{"formula": "Si3C2Ge", "sg": "Pmm2", "case": "neutral Si vacancy (site 1 of 4), 24-atom cell", "xc": "PBEsol", "mean density of states in a window of roughly ±0.4 eV centred on EF [states/eV per atom]": 0.140}
{"formula": "Ni2HfSi2", "sg": "I4/mmm, No. 139", "case": "at a (001) biaxial strain of -1.6%", "xc": "AM05", "mean density of states in a window of roughly ±0.4 eV centred on EF [states/eV per atom]": 0.549}
{"formula": "tungsten silicide", "sg": "Immm, No. 71", "case": "Al_Si, 1-in-18 doping, with -0.5% equibiaxial strain parallel to (100)", "xc": "PBE", "remark": "doubtful", "mean density of states in a window of roughly ±0.4 eV centred on EF [states/eV per atom]": 0.159}
{"formula": "PtFe", "sg": "C2/m", "xc": "PBE", "mean density of states in a window of roughly ±0.4 eV centred on EF [states/eV per atom]": 0.918, "spin polarization near the Fermi level [%]": -55.78, "largest on-site spin moment [μ_B]": 2.923, "expt.": "PtFe (CuAuI type, P4/mmm): ordered moment 2.8 μB (for Fe, 300 K, ordered, moment parallel to c, neutron diffraction)"}
{"formula": "PbHgNa2Li4", "sg": "P4/mmm, No. 123", "xc": "revTPSS", "mean density of states in a window of roughly ±0.4 eV centred on EF [states/eV per atom]": 0.392}
{"formula": "Hf2CN", "sg": "P4/mmm, No. 123", "xc": "PW91", "mean density of states in a window of roughly ±0.4 eV centred on EF [states/eV per atom]": 0.219}
{"formula": "ZrSSe", "sg": "P63mc, No. 186", "case": "Zr_i^{0}, simulation box of 24 atoms", "xc": "rev-vdW-DF2", "remark": "doubtful", "mean density of states in a window of roughly ±0.4 eV centred on EF [states/eV per atom]": 0.491}
{"formula": "Ni4Pt3Ge3Si", "sg": "P3m1, No. 156", "xc": "r2SCAN", "mean density of states in a window of roughly ±0.4 eV centred on EF [states/eV per atom]": 0.414}
{"formula": "Ti2CN", "sg": "P4/mmm, No. 123", "case": "at a (001) biaxial strain of +1%", "xc": "PBEsol", "mean density of states in a window of roughly ±0.4 eV centred on EF [states/eV per atom]": 0.308}
{"formula": "SnSiGe2", "sg": "P3m1", "case": "neutral Ge vacancy (next to 3 Ge and 1 Sn), 36-atom cell", "xc": "r2SCAN", "mean density of states in a window of roughly ±0.4 eV centred on EF [states/eV per atom]": 0.158}
{"formula": "NbSi3C4", "sg": "P3m1, No. 156", "case": "N_C (site 4 of 4), doped with 25% nitrogen", "xc": "PBEsol", "mean density of states in a window of roughly ±0.4 eV centred on EF [states/eV per atom]": 0.218}
{"formula": "ReMo2WS8", "sg": "Pmm2, No. 25", "xc": "r²SCAN+D3(BJ)", "mean density of states in a window of roughly ±0.4 eV centred on EF [states/eV per atom]": 0.245}